Compound & Space group & System & Functional & Remark & Result \\
\hline
bismuth niobate & No. 2 & interstitial Nb & r²SCAN with HSE06 band edges & further charges may be stable & trap level E$_t$ − E$_v$ (5+/4+) 2.60 eV; trap depth E$_c$ − E$_t$ (5+/4+) 1.25 eV; trap level E$_t$ − E$_v$ (4+/3+) 2.79 eV; trap depth E$_c$ − E$_t$ (4+/3+) 1.05 eV; trap level E$_t$ − E$_v$ (3+/+) 2.98 eV; trap depth E$_c$ − E$_t$ (3+/+) 0.87 eV \\
ordered InAs$_{0.5}$P$_{0.5}$ & No. 115 & As vacancy & HSE & - & trap level E$_t$ − E$_v$ (3+/+) 0.03 eV; trap depth E$_c$ − E$_t$ (3+/+) 0.85 eV; trap level E$_t$ − E$_v$ (+/-) 0.73 eV; trap depth E$_c$ − E$_t$ (+/-) 0.15 eV \\
CuGa$_2$AsS$_2$ & No. 119 & O dopant on an As site & HSE & - & trap level E$_t$ − E$_v$ (+/-) 0.52 eV; trap depth E$_c$ − E$_t$ (+/-) 0.64 eV \\
IrSbS & No. 61 & interstitial H & HSE & - & trap level E$_t$ − E$_v$ (+/-) 1.62 eV; trap depth E$_c$ − E$_t$ (+/-) 0.47 eV \\
diselenium pentoxide & No. 14 & O vacancy, 4e site (0.21, 0.61, 0.88) & DD-RSH-CAM & From another starting structure this defect rearranged the whole cell, so a lower form exists, its energies are upper limits, and its levels may be wrong & trap level E$_t$ − E$_v$ (2+/0) 1.95 eV; trap depth E$_c$ − E$_t$ (2+/0) 4.54 eV \\
CaAl$_2$O(BO$_3$)$_2$ & No. 167 & O vacancy, position 6a, x/a = 0, y/b = 0, z/c = 0.25 & r²SCAN with HSE06 band edges & further charges may be stable & trap level E$_t$ − E$_v$ (2+/0) 2.89 eV; trap depth E$_c$ − E$_t$ (2+/0) 3.70 eV \\
wolframite-type InVO4 & P2/c & Mo on V's site & DD-RSH-CAM & further charges may be stable & trap level E$_t$ − E$_v$ (+/0) 2.34 eV; trap depth E$_c$ − E$_t$ (+/0) 1.53 eV \\
ordered AlSb$_{0.25}$As$_{0.75}$ & No. 215 & interstitial As & r²SCAN+rVV10 with HSE06 band edges & further charges may be stable & trap level E$_t$ − E$_v$ (3+/+) 0.12 eV; trap depth E$_c$ − E$_t$ (3+/+) 1.24 eV; trap level E$_t$ − E$_v$ (+/-) 0.99 eV; trap depth E$_c$ − E$_t$ (+/-) 0.37 eV \\